Calculated properties

NH₂/a-SiO₂ (2.1 OSiMe3 nm⁻², 2.1 OH nm⁻²), coverage 0.69 per nm², reacted: its N on 1 Si, CH3 came loose from the slab, and in the surface 1 Si-C bond opened by ωB97M-V//r²SCAN+rVV10 (remark: not checked against measurements; one small patch, and a learned potential made the glass; the surface is metastable, as it has a lower form; other products may be lower) → reactive adsorption energy from the gas (negative if exothermic) -0.99 eV
HBr/a-HfO₂ with 6.7 surface OH groups per nm², coverage 0.84 per nm², reacted: split into Br (unbound) and H (on O), 1 Br-H bond opened by r²SCAN+rVV10 (remark: not checked against measurements; one small patch, and a learned potential made the glass; other products may be lower) → reactive adsorption energy from the gas (negative if exothermic) -1.47 eV